* C9H6FNO3Se [P-1, #2], in the unit cell of C9H6FNO3S: TASK calculated energy band gap 3.7 eV
* In3Al2P3As2 [R3m, #160]: N12 harmonic mean of the directional hole effective masses 0.191 m_e
* NbV2CrN4 [Cmmm, #65]: DFT-PBEsol density 6.964 g/cm³, average nearest-neighbour interatomic distance 2.053 Å, a-axis lattice constant 5.834 Å, unit cell dimension b 8.346 Å, lattice parameter c 2.966 Å, average of the 6 shortest interatomic distances from the Nb site 2.142 Å
* Hg5ZnS4Te2 [P3m1, #156]: Stillinger-Weber (force field) bulk modulus B 65 GPa